Simulation summary

When GeS2 [P21/c] is calculated with HSE06+D3, the calculated minimum direct band gap is 3.59 eV and the density ρ is 3.26 g cm⁻³. Experiment gives GeS2 (orthorhombic, Fdd2) a density of 3.01 g/cm³.

We ran HSE06 on monoclinic SbBrF2 [P21/c] and found that its calculated minimum direct band gap is 5.06 eV and its calculated band gap including spin-orbit coupling is 4.81 eV.

When orthorhombic ZnCa2As2 [Cmc21] is calculated with r²SCAN, the net magnetic moment μ is 0.00 μB per atom.

We ran HSEsol on YAg3Se3 [R-3] and found that its formation energy from the elements is -0.88 eV per atom.

We ran LDA on tetragonal Ru4PrB4(120) [P42/n] and found that its E_surf is 2.57 J/m².

When LaDyTi2O5S2 [Cmmm] is calculated with r²SCAN, of the electrons alone, at long wavelengths, the n_max − n_min is 0.013 and the refractive index is 2.494.

We ran r²SCAN on chalcopyrite BeSiAs2 and found that its LTC in the direction of easiest heat flow at 300 K from the phonon Boltzmann equation at the r2SCAN level is 124.72 W/mK.

We ran r²SCAN on orthorhombic TaZrPbTlO6(100) [Pmn21] and found that its E_surf is 0.88 J/m².